AgZnPS3O (P1) / HSE06 hybrid DFT / m_h* (harmonic average over directions) 1.088 m_e / enthalpy of mixing ΔH_mix from the I4̄ end members AgZnPO₄ and AgZnPS₄ 21.22 meV per atom
BaCuAs (P213) / AM05 / m_h* (harmonic average over directions) 0.747 m_e
monoclinic CuSO₄ (P2₁/m), isolated sheet, 1L / r2SCAN+D4 (remark: not the ground state; doubtful) / m_h* (harmonic average over directions) 3.504 m_e
orthorhombic BaMgY₂O₅ (Immm) / TPSS (remark: doubtful) / m_h* (harmonic average over directions) 1.416 m_e